{"compound": "amorphous InGaZnO4 of low density (4.75 g/cm³)", "system": "O atom (bonded to 3 In at 2.09 to 2.14 Å), defect-free, quenched sample 8", "method": "LAK on r²SCAN geometries", "remark": "such values missed their lab check; a learned potential made the glass", "C_Q(¹⁷O) [MHz]": 4.96}